First-principles data

tetragonal Rb$_{2}$PdF$_{5}$ (space group P4/mmm, #123), +2.4% biaxial strain in the (100) plane, other dimensions held by r2SCAN → mean distance to the nearest neighbour 2.257 Å, shortest distance from Rb to its first shell of neighbours 3.024 Å, longest distance from Rb to its first shell of neighbours 3.096 Å
trigonal CdZn$_{2}$O$_{3}$ (space group P31m, #157), on the lattice of MgZn2O3 by r2SCAN → mean distance to the nearest neighbour 1.930 Å, mean distance from the Cd site to its 4 nearest neighbours 2.104 Å
GaGe3C3N (space group Pm), on the lattice of GaSi3C3N by r2SCAN → mean distance to the nearest neighbour 1.885 Å, mean distance from the Ge site to its 4 nearest neighbours 1.886 Å
monoclinic MgSbSe$_{2}$I (space group C2/m, #12), +1.6% uniaxial strain along [100], other dimensions held by r2SCAN → mean distance to the nearest neighbour 2.702 Å, shortest distance from I to its first shell of neighbours 2.849 Å, longest distance from I to its first shell of neighbours 2.849 Å
tetragonal YZrTe (space group P4/nmm, #129), on the lattice of ScZrTe by r2SCAN → mean distance to the nearest neighbour 2.961 Å, mean distance from the Y site to its 5 nearest neighbours 3.023 Å
rhombohedral Ga$_{2}$GeS (space group R$\bar{3}$m, #166), on the lattice of Sc2GeS by r2SCAN → mean distance to the nearest neighbour 2.689 Å, mean distance from the Ga site to its 6 nearest neighbours 2.691 Å
trigonal ZnHgSeTe (space group P3m1, #156), +3% biaxial strain in the (001) plane, other dimensions held by r2SCAN → mean distance to the nearest neighbour 2.634 Å, shortest distance from Se to its first shell of neighbours 2.469 Å, longest distance from Se to its first shell of neighbours 2.731 Å
monoclinic Ba$_{2}$Sn$_{3}$O$_{8}$ (space group C2/m, #12), +1.5% biaxial strain in the (001) plane, other dimensions held by HSE06 → mean distance to the nearest neighbour 2.146 Å, shortest distance from Sn to its first shell of neighbours 2.050 Å, longest distance from Sn to its first shell of neighbours 2.221 Å
cubic Pd (space group Fm$\bar{3}$m, #225), +1.6% biaxial strain in the (110) plane, other dimensions held by r2SCAN → mean distance to the nearest neighbour 2.764 Å, shortest distance from Pd to its first shell of neighbours 2.764 Å, longest distance from Pd to its first shell of neighbours 2.808 Å
hexagonal HfReSi (space group P$\bar{6}$2m, #189), on the lattice of TaReSi by r2SCAN → mean distance to the nearest neighbour 2.524 Å, mean distance from the Hf site to its 11 nearest neighbours 2.792 Å
triclinic AuInTe$_{2}$ (space group P1, #1), +1.6% biaxial strain in the (001) plane, other dimensions held by r2SCAN → mean distance to the nearest neighbour 2.695 Å, shortest distance from In to its first shell of neighbours 2.830 Å, longest distance from In to its first shell of neighbours 2.976 Å
rhombohedral Mg$_{3}$ZnSTe$_{3}$ (space group R3m, #160), on the lattice of Cd3ZnSTe3 by r2SCAN → mean distance to the nearest neighbour 2.653 Å, mean distance from the Mg site to its 4 nearest neighbours 2.729 Å
PbGe3 (space group I-42d), on the lattice of SnGe3 by r2SCAN → mean distance to the nearest neighbour 2.500 Å, mean distance from the Pb site to its 4 nearest neighbours 2.682 Å
tetragonal TiTaCu (space group P4/nmm, #129), on the lattice of TiWCu by r2SCAN → mean distance to the nearest neighbour 2.629 Å, mean distance from the Ta site to its 14 nearest neighbours 2.922 Å
AlB2-type VB2 (space group P6/mmm), +3% shear strain between [0001] and [1-100] by r2SCAN → mean distance to the nearest neighbour 1.901 Å, shortest distance from V to its first shell of neighbours 2.256 Å, longest distance from V to its first shell of neighbours 2.324 Å
orthorhombic In$_{3}$SbP$_{2}$As$_{2}$ (space group Amm2, #38), on the lattice of In3GaP2As2 by r2SCAN → mean distance to the nearest neighbour 2.525 Å, mean distance from the Sb site to its 4 nearest neighbours 2.621 Å
rhombohedral HfZrCSe (space group R3m, #160), on the lattice of HfZrCS by PBEsol → mean distance to the nearest neighbour 2.359 Å, mean distance from the Se site to its 6 nearest neighbours 2.672 Å
hexagonal SrCo$_{3}$Ga$_{2}$ (space group P6/mmm, #191), on the lattice of SrIr3Ga2 by PBEsol → mean distance to the nearest neighbour 2.643 Å, mean distance from the Co site to its 8 nearest neighbours 2.654 Å
monoclinic TaNbPt$_{2}$S$_{6}$Se$_{2}$ (space group Cm, #8), -4.5% biaxial strain in the (001) plane, other dimensions held by rVV10 → mean distance to the nearest neighbour 2.439 Å, shortest distance from Nb to its first shell of neighbours 2.381 Å, longest distance from Nb to its first shell of neighbours 2.998 Å
monoclinic VTiWSi$_{6}$ (space group P2, #3), on the lattice of ZrTiWSi6 by r2SCAN → mean distance to the nearest neighbour 2.571 Å, mean distance from the V site to its 10 nearest neighbours 2.694 Å
trigonal YSc$_{4}$GaN$_{6}$ (space group P$\bar{3}$m1, #164), on the lattice of YSc4InN6 by r2SCAN → mean distance to the nearest neighbour 2.289 Å, mean distance from the Ga site to its 6 nearest neighbours 2.234 Å
AlNiP (space group P63/mmc), on the lattice of MgNiP by r2SCAN → mean distance to the nearest neighbour 2.379 Å, mean distance from the Al site to its 12 nearest neighbours 2.831 Å
monoclinic Nb$_{2}$Ru$_{2}$CN (space group Pm, #6), on the lattice of Mo2Ru2CN by r2SCAN → mean distance to the nearest neighbour 2.067 Å, mean distance from the Nb site to its 3 nearest neighbours 2.141 Å
tetragonal Co$_{4}$Cu$_{5}$ (space group I4/mmm, #139), on the lattice of Co4Pt5 by PBEsol → mean distance to the nearest neighbour 2.597 Å, mean distance from the Cu site to its 12 nearest neighbours 2.661 Å
orthorhombic NbPt (space group Amm2, #38), +1% uniaxial strain along [001], other dimensions held by r2SCAN → mean distance to the nearest neighbour 2.723 Å, shortest distance from Nb to its first shell of neighbours 2.692 Å, longest distance from Nb to its first shell of neighbours 3.099 Å
tetragonal Au$_{3}$CuCl$_{4}$ (space group I$\bar{4}$2m, #121), on the lattice of Ag3CuCl4 by PBEsol → mean distance to the nearest neighbour 2.382 Å, mean distance from the Au site to its 4 nearest neighbours 2.555 Å
InGaAl4P2As4 (space group #8), lattice fixed to that of InGaAl4P2Sb4 by r2SCAN → mean distance to the nearest neighbour 2.546 Å, mean distance from the As site to its 4 nearest neighbours 2.622 Å
trigonal Sn$_{3}$SSe$_{3}$Te$_{2}$ (space group P3m1, #156), on the lattice of Zr3SSe3Te2 by r2SCAN+D3(BJ) → mean distance to the nearest neighbour 2.732 Å, mean distance from the Sn site to its 6 nearest neighbours 2.756 Å
tetragonal TiTa$_{2}$Sb (space group P4$_{2}$/mmc, #131), on the lattice of TiV2Sb by r2SCAN → mean distance to the nearest neighbour 2.567 Å, mean distance from the Ta site to its 14 nearest neighbours 2.906 Å
cubic FrCdCl$_{3}$ (space group Pm$\bar{3}$m, #221), +0.75% shear strain between [110] and [001] by r2SCAN → mean distance to the nearest neighbour 2.859 Å, shortest distance from Cd to its first shell of neighbours 2.642 Å, longest distance from Cd to its first shell of neighbours 2.642 Å
orthorhombic Ba$_{2}$WO$_{5}$ (space group Pnma, #62), +3.6% uniaxial strain along [100], other dimensions held by r2SCAN → mean distance to the nearest neighbour 2.098 Å, shortest distance from W to its first shell of neighbours 1.831 Å, longest distance from W to its first shell of neighbours 2.112 Å
tetragonal SiTe$_{2}$ (space group I$\bar{4}$2d, #122), +1.6% uniaxial strain along [001], other dimensions held by r2SCAN → mean distance to the nearest neighbour 2.532 Å, shortest distance from Si to its first shell of neighbours 2.532 Å, longest distance from Si to its first shell of neighbours 2.532 Å